Simulation summary

C₁₁H₁₈CdO₁₀(010) surface (P1̄), terminated by 4 H (out of H₄O) over H, CHO, O (out of H₄O) and H, from the bulk band edges / HSE06 hybrid DFT / EA: 1.16 eV
Bi₆SnTe₁₀(0001) surface (R3̄m), terminated by Te over Bi, Te, Bi, Te, Te, Bi, Te and Sn, from the bulk band edges / HSE06 hybrid DFT / EA: 4.40 eV
orthorhombic gallium iron oxide(100) surface (Pna2₁), terminated by O (out of 3 O) over 2 O (out of 3 O) and Fe₂Ga₂O₃, from the bulk band edges / r²SCAN+U / EA: 4.71 eV
ZnInGaO₄ (IGZO) (Cmcm), (010) slab, terminated by 2 O over ZnGa, from the bulk band edges / r2SCAN meta-GGA / EA: 6.64 eV
BaGeS₄Si(101̄) surface (P2₁/m), terminated by S over Ba, from the bulk band edges / HSE06 hybrid DFT / EA: 2.00 eV
Zn2SnSiP4 (I-4), (001) surface, ending in half a plane of ZnSn over 2 P, from the bulk band edges / HSE06 hybrid DFT / EA: 3.02 eV
CaGe₂O₅(201) surface (Pbam), terminated by O over O and CaGe₂O₂, from the bulk band edges / r2SCAN meta-GGA / EA: 3.27 eV
MgNb₂O₄(110) surface (Pbcm), terminated by 2 Nb over 3 O, from the bulk band edges / HSE06 hybrid DFT / EA: 2.44 eV
SrZrF₆ (strontium hexafluorozirconate) (Cmme), (111) slab, terminated by F (out of SrF) over F, F, Sr (out of SrF) and ZrF, from the bulk band edges / r2SCAN meta-GGA / EA: 2.39 eV
Ca2Ni3O8 (C2/m), (310) surface, ending in O over O and Ni, from the bulk band edges / HSE06 hybrid DFT / EA: 4.19 eV
CoK₆Se₄(101̄0) surface (P6₃mc), terminated by K over 2 K, from the bulk band edges / r²SCAN+rVV10 / EA: 0.93 eV
chalcopyrite zinc tin diarsenide(001) surface, terminated by a half layer of As over ZnSn, from the bulk band edges / r²SCAN+rVV10 / EA: 4.69 eV